Calculated properties

Q: What does vdW-DF3-opt2 give for tetragonal Pd2La3Si2N3(100) (I4/mmm) (film thickness 7.7 Å) (remark: doubtful: it includes the strain energy of another functional's geometry)?
A: The surface energy is 1.35 J/m2.

Q: What does MS0 give for an O substitutional on N (next to 1 Cr, 1 Ti and 4 W) in tetragonal Cr2WTiN2 (P4mm) (substituted fraction x = 1/8)?
A: The density of states within about 0.4 eV of the Fermi level is 0.390 states/eV per atom.

Task: estimate the vdW-DF-C09 result for a sheet of GaAlSe3 (C2/m) (2 layers).
Answer: hole mass (harmonic mean over directions) 2.623 m_e

Q: What does r2SCAN give for monoclinic In3YLa2Te6(010) (C2/m) (film thickness 13.3 Å)?
A: The ionization energy is 3.77 eV.

Task: estimate the r2SCAN result for neutral antisite Mg on the Pt sublattice in orthorhombic Bi3Pt2Mg8 (Cmmm) (supercell size: 26 atoms).
Answer: density of states within about 0.4 eV of the Fermi level 0.337 states/eV per atom

Q: What does PET-OMAD-S (machine-learned potential) give for the neutral Hf vacancy (site 1 of 3) in trigonal ordered Hf0.6Ti0.4Se1.8Te0.2 (P3m1) (vs. pure elements, 45 atoms/cell) (remark: doubtful: it includes the strain energy of another functional's geometry)?
A: The formation energy is 6.94 eV.

Q: What does HISS give for a neutral Ir-on-Si antisite (site 2 of 2) in SrCaIr2Si2 (P4mm) (24-atom cell)?
A: The density of states within about 0.4 eV of the Fermi level is 0.375 states/eV per atom.

Task: estimate the r²SCAN+rVV10 result for tetragonal NiCo2Y3(110) (P4/mmm) (film thickness 7.0 Å).
Answer: surface energy 1.63 J/m2

Q: What does r2SCAN give for As substituting for Ge (4-fold site) in La2Rh4ZnGe3 (C222) (1 in 9)?
A: The lattice constant a is 6.040 Å, the lattice constant b is 6.043 Å, the lattice constant c is 10.14 Å, the mean distance from the doped site to its 4 nearest neighbours is 2.512 Å and the change in volume per atom is -0.091 %.

Task: estimate the LDA result for a Mn substitutional on Ge in wurtzite-derived magnesium germanium nitride (substituted fraction x = 1/8) (remark: doubtful: it includes the strain energy of another functional's geometry).
Answer: substitution energy 1.51 eV

Task: estimate the HSEsol result for a 2D slab of monoclinic CoMn2O6 (C2/m) (1-layer) (remark: not the ground state).
Answer: ionization energy 9.69 eV

Task: estimate the MACE-MPA-0 (machine-learned potential) result for In substituting for Zr in monoclinic ZrO2 (P21/c) (1 in 16).
Answer: substitution energy 6.40 eV

Task: estimate the BEEF-vdW result for a neutral Rh vacancy (11-fold site) in Mg5Rh4Ga2 (P-1) (33-atom cell, from the pure elements) (remark: doubtful: it includes the strain energy of another functional's geometry).
Answer: formation energy 1.86 eV

Q: What does PBEsol give for Zr3Ti2C4N (Imm2)?
A: The density of states within about 0.4 eV of the Fermi level is 0.202 states/eV per atom and the energy of mixing from Ti5C4N and Zr5C4N in the Immm structure is 72.82 meV/atom.

Task: estimate the MACE-MPA-0 (machine-learned potential) result for neutral antisite Au on the Pd sublattice in trigonal BiSnAuPd (P3m1) (vs. pure elements, 36 atoms/cell).
Answer: formation energy 0.64 eV

Q: What does r2SCAN give for tetragonal TiMg (P4/nmm)?
A: The lattice constant a is 2.882 Å and the lattice constant c is 9.368 Å.

Task: estimate the HSE06 result for tetragonal AlAgGeS4 (I-4).
Answer: calculated widest gap near the Fermi level 3.365 eV and calculated gap between filled and empty levels 3.365 eV

Q: What does mTASK give for the (110) surface of TiPtCuAl (F-43m) (4.3 Å film)?
A: The work function is 4.14 eV.

Q: What does PBEsol give for a neutral H interstitial in TlGeSbBr6 (P312) (27-atom cell, from the pure elements)?
A: The formation energy is 2.25 eV.

Task: estimate the PET-OMAD-S (machine-learned potential) result for monoclinic HgCd5S3Te3 (Cm).
Answer: formation energy -0.41 eV/atom

Task: estimate the MACE-MPA-0 (machine-learned potential) result for tetragonal PbSnZnRh4Fe (I-4m2).
Answer: formation energy -0.23 eV/atom

Task: estimate the rVV10 result for monoclinic SnZrSe4 (P21/m) (remark: without LO-TO splitting).
Answer: highest zone-center phonon frequency 234 cm-1

Task: estimate the N12 result for the (100) face of tetragonal TaB2 (tantalum diboride) (I41/amd) (film thickness 9.5 Å) (remark: doubtful: it includes the strain energy of another functional's geometry).
Answer: surface energy 3.06 J/m2

Q: What does PBEsol give for neutral antisite Ti on the Au sublattice (13-fold site) in tetragonal Au3MnTi4 (P4/mmm) (supercell size: 32 atoms)?
A: The density of states within about 0.4 eV of the Fermi level is 1.010 states/eV per atom, the spin polarisation near the Fermi level is -0.18 % and the largest spin moment on one atom is 0.426 μB.